First-principles data

According to PET-MAD-S 1.6 (machine-learned potential), AgAu5Cu10 (Immm) has a bulk modulus of 131 GPa.
According to DFT-PBEsol, Mn3Co2Te6 (R-3) has a bulk modulus of 65 GPa.
At the DFT-PBEsol level, LaBrI2 (P2_1/m) shows a bulk modulus of 27 GPa.
At the PET-MAD-S 1.6 (machine-learned potential) level, Tl6SePo2 (C2/m) shows a bulk modulus of 13 GPa.
At the r2SCAN+rVV10 level, In3Bi2SbS6 (Cm) shows a bulk modulus of 31 GPa.
At the MACE-MPA-0 (machine-learned potential) level, BaTaNO2 (Imma) shows a bulk modulus of 170 GPa.
According to PET-OMAD-S+D3(BJ) (machine-learned potential), Al4As3Sb (Cm) has a bulk modulus of 67 GPa.
According to GFN1-xTB (tight binding), Bi8Te3 (R-3m) has a bulk modulus of 70 GPa.
According to PET-OMat-S (machine-learned potential), MgZn3C4N8 (R-3m) has a bulk modulus of 97 GPa.
According to hybrid DFT (HSE06), Sr8ZnAg (Cmmm) has a bulk modulus of 15 GPa.
At the PET-MAD-S 1.6 (machine-learned potential) level, Ti4C2SbP (P-6m2) shows a bulk modulus of 147 GPa.
According to rev-vdW-DF2, RbH2SeI (Pmma) has a bulk modulus of 6 GPa.
According to DFT-PBEsol, Sr2Au3Ga (Pmm2) has a bulk modulus of 55 GPa.
At the DFT (r2SCAN) level, HgMgSe2 (I-42d) shows a bulk modulus of 49 GPa.
At the DFT (r2SCAN) level, Ti6CuGa2 (P-62m) shows a bulk modulus of 132 GPa.
At the PET-OMat-S (machine-learned potential) level, ScFeSi (P4/nmm) shows a bulk modulus of 108 GPa.
According to PET-OMat-S (machine-learned potential), MgSc5CuNi5 (Cm) has a bulk modulus of 99 GPa.
At the PET-OMat-S (machine-learned potential) level, NiPtAl (Pnma) shows a bulk modulus of 183 GPa.
At the DFT-PBEsol level, Ba2TiSnO6 (Fm-3m) shows a bulk modulus of 166 GPa.
At the MACE-MPA-0 (machine-learned potential) level, MoZnInF6 (P312) shows a bulk modulus of 32 GPa.
At the PET-OMat-S (machine-learned potential) level, MnPd3Pt2 (C2) (remark: not the ground state) shows a bulk modulus of 120 GPa.
According to MACE-MPA-0 (machine-learned potential), Zr6N5O (C2/m) has a bulk modulus of 230 GPa.
According to PET-OMat-S (machine-learned potential), Pb2Cd2Sn4Te3S5 (Cm) has a bulk modulus of 31 GPa.
According to DFT (r2SCAN), Ti3Au3Zn3Al2Ga (P-1) has a bulk modulus of 134 GPa.
At the PET-OMat-S (machine-learned potential) level, FeBi2HfO6 (P2_1/c) shows a bulk modulus of 130 GPa.
At the MACE-MPA-0+D3(BJ) (machine-learned potential) level, Ir4Sb4TeS3 (R3) shows a bulk modulus of 161 GPa.
At the DFT-PBEsol level, ruthenium monophosphide (C2/m) shows a bulk modulus of 225 GPa.
At the SevenNet-l3i5+D3(BJ) (machine-learned potential) level, K2Sn3Te5 (C2/m) shows a bulk modulus of 21 GPa.
At the SevenNet-l3i5 (machine-learned potential) level, Cd4As7P (P1) shows a bulk modulus of 45 GPa.
According to MACE-MPA-0 (machine-learned potential), LaRh4Hg (F-43m) has a bulk modulus of 128 GPa.
According to PET-OMat-S (machine-learned potential), Tl2Se5 (C2/m) has a bulk modulus of 19 GPa.
At the DFT-PBEsol level, La2Rh2Zn (C2/c) shows a bulk modulus of 92 GPa.